Calculated properties

InGaAs₂ (P3m1, trigonal), in the InGaSb₂ lattice | DFT (PBEsol) | softest optical mode frequency at q = 0 (negative if unstable) 54.26 cm⁻¹
LaScO₃ (P3m1, trigonal) | DFT (PBE) | ΔH_f -3.32 eV atom⁻¹
CdZnSeTe (P3m1, trigonal) | DFT (PBEsol) | ΔH_f -0.49 eV atom⁻¹
Hf₂S₃Se, nanosheet, uniaxial strain of +3% in the sheet plane, transverse to the shortest primitive vector | PET-OMat-S+D3(BJ) (machine-learned potential) | energy relative to the unstrained structure 7.625 meV per atom | uniaxial membrane stress (negative in compression) 2.107 N/m